{"compound": "CaTa2O(P4O13)(P2O7)", "space_group": "C2/m", "system": "Ca-site La (La_Ca)", "method": "r²SCAN with HSE06 band edges", "remark": "further charges may be stable", "transition level above valence band (+1/0) [eV]": 3.85, "transition level below conduction band (+1/0) [eV]": 0.96}